First-principles data

PdPt3In4 (space group Im-3m) (+0.75% uniaxial strain along [110]) was studied in SCAN+rVV10, where its mean density of states in a window of roughly ±0.2 eV centred on EF equals 0.317 states/eV per atom.
Within HSE06, Cs4Au2PBi (space group Amm2) is found to have a calculated band gap of 1.51 eV.
Sc2SSe2 (space group R3m) was studied in r2SCAN+D3(BJ), where its B0 equals 39 GPa.
Within PBEsol, monoclinic Pb₄Cd₂TeSSe₄ (space group C2) (biaxially strained by -1.6% in the (100) plane) is found to have a cell volume per atom of 26.4 Å³ per atom.
MgCd2Te3 (space group C2) was studied in r2SCAN, where its harmonic average of the effective mass of holes over crystal directions equals 0.424 m_0.
InGa3Al4As8 (space group C2) (at 1.5 GPa) was studied in r2SCAN, where its electron band mass equals 0.17 m_0.
monoclinic PdInF₆ (space group P2₁/c) was studied in OFR2, where its mean density of states in a window of roughly ±0.4 eV centred on EF equals 0.237 states/eV per atom.
Within OFR2, monoclinic Ta₃Ir₂PdGaAlIn (space group Pm) is found to have a mean density of states in a window of roughly ±0.2 eV centred on EF of 0.455 states/eV per atom.
tetragonal ordered Sn₀.₂Si₀.₈ (space group I-4m2) (biaxially strained by +2% in the (001) plane) was studied in r2SCAN, where its strain energy per atom equals 8.227 meV per atom and its direction-averaged in-plane stress σip (positive for tension) equals 2.826 GPa.
monoclinic HfTi₄N (space group C2/c) (biaxially strained by +3.6% in the (010) plane) was studied in PBEsol, where its cell volume per atom equals 15.9 Å³ per atom.
tetragonal TiPdAu (space group I4mm) was studied in mTASK, where its mean density of states in a window of roughly ±0.2 eV centred on EF equals 0.379 states/eV per atom and its average electron speed at the Fermi level equals 4.924 10⁵ m/s.
Within r2SCAN, monoclinic Na₂BaSrB₂O₆ (space group Cm) is found to have a cell volume per atom of 12.8 Å³ per atom.
Within evGW0@r2SCAN, Mg2Ti2Ir2InAl (space group P-4m2) (+0.5% biaxial strain in the (001) plane) is found to have a calculated band gap of 1.26 eV.
Within r2SCAN, CaLaMg4Cu4 (space group P-1) (on the lattice of CaScMg4Cu4) is found to have a mean density of states in a window of roughly ±0.2 eV centred on EF of 0.460 states/eV per atom.
Within r2SCAN+D3(BJ), monoclinic ordered SnS₀.₅Se₁.₅ (space group Cm) is found to have a theoretical density of 4.367 g/cm^3, a mean nearest-neighbour (NN) spacing of 2.489 Å, a length of lattice vector a of 11.12 Å, a b-axis lattice constant of 6.597 Å, a unit-cell parameter c of 6.352 Å and a β (conventional cell) of 124.3 °.
Within HSE06, cubic Rb₂CaPbBr₆ (space group Fm-3m) is found to have a calculated minimum direct band gap of 4.643 eV and a harmonic average of the effective mass of holes over crystal directions of 1.169 m_0.